Calculated properties

## Y2Ni4Ge3Si in P-4m2, neutral Ni vacancy (site 1 of 3), 30-atom cell, from the pure elements
r²SCAN results
formation enthalpy: 1.21 eV

## Y4RuIr2 in R-3m, neutral Y vacancy (7-fold site), 28-atom cell, from the pure elements
vdW-DF results
remark: doubtful: it includes the strain energy of another functional's geometry
formation enthalpy: 3.58 eV